NaP4N7 in C2/c by DFT (r2SCAN) → E above hull 0.0 meV/atom, atomisation energy per atom 4.62 eV per atom, crystallographic density D$_x$ 3.08 g/cc